Calculated properties

## AlCMo2 in #194, same cell size and shape as Ta2AlC
r²SCAN results
lowest optical phonon at the zone centre (negative if imaginary): 65.09 cm⁻¹

## FrLuSe2 in P63/mmc
PET-MAD-S 1.6 (machine-learned potential) results
lowest optical phonon at the zone centre (negative if imaginary): 22.27 cm⁻¹

## AgAu5 in #65, [010] axis strained uniaxially by +1%
GGA-PBEsol results
lowest optical phonon at the zone centre (negative if imaginary): 64.78 cm⁻¹

## CdF6LaRb in #149
SevenNet-0 (machine-learned potential) results
lowest optical phonon at the zone centre (negative if imaginary): 53.47 cm⁻¹

## YNiCuZn in R3m
GGA-PBEsol results
lowest optical phonon at the zone centre (negative if imaginary): 96.70 cm⁻¹
resistivity from phonons at 300 K (in the basal plane): 10.75 μΩ cm
resistivity from phonons at 300 K (along c): 29.23 μΩ cm
electron-phonon coupling constant λ: 0.354
electrons' mean free path at 300 K: 7.602 nm

## LaMg2Zn4 in #139
PET-OMAD-S (machine-learned potential) results
lowest optical phonon at the zone centre (negative if imaginary): 29.00 cm⁻¹

## PbCd3Se2Te2 in Amm2
GGA-PBEsol results
lowest optical phonon at the zone centre (negative if imaginary): 19.37 cm⁻¹

## D022 Ni3Ta in #139, biaxial ε_∥ = -2.4%, (100) plane
GGA-PBEsol results
lowest optical phonon at the zone centre (negative if imaginary): 177.4 cm⁻¹

## lanthanum orthoantimonate in #65
GGA-PBEsol results
lowest optical phonon at the zone centre (negative if imaginary): 72.95 cm⁻¹

## Sr5MgS6 in C2/m, +1.2% uniaxial strain along [010]
HSE06 results
lowest optical phonon at the zone centre (negative if imaginary): 72.68 cm⁻¹

## HfO2Sc2 in #71
MACE-MPA-0 (machine-learned potential) results
lowest optical phonon at the zone centre (negative if imaginary): 136.1 cm⁻¹

## Hf2Ta2CN2 in Imm2
r²SCAN results
lowest optical phonon at the zone centre (negative if imaginary): 111.6 cm⁻¹

## PbSeSn3Te3 in #38
r²SCAN results
lowest optical phonon at the zone centre (negative if imaginary): -59.56 cm⁻¹

## Hf4O in #221
HSE06 results
lowest optical phonon at the zone centre (negative if imaginary): 97.44 cm⁻¹

## ordered Cd0.75Zn0.25Se in #121
MACE-MPA-0 (machine-learned potential) results
lowest optical phonon at the zone centre (negative if imaginary): 44.81 cm⁻¹

## CuGeP2 in I-42d, +1% biaxial strain in the (001) plane
GGA-PBEsol results
lowest optical phonon at the zone centre (negative if imaginary): 97.19 cm⁻¹